{"formula": "Ag₃AuZn₄", "sg": "I4/mmm", "xc": "DFT-r2SCAN", "shear modulus of elasticity [GPa]": 23.0, "Young's modulus E [GPa]": 64.5, "Poisson ratio": 0.40, "density [g/cm³]": 10.4, "bulk modulus of elasticity [GPa]": 110, "universal anisotropy index A^U": 22}